Computed values

Task: estimate the HSE result for IrV₂RuO₆ (space group R3, No. 146) (remark: doubtful).
Answer: total magnetic moment per atom 0.30 Bohr magnetons per atom

Task: estimate the RPBE result for CrAlF₅ (space group Immm, No. 71).
Answer: total magnetic moment per atom 0.57 Bohr magnetons per atom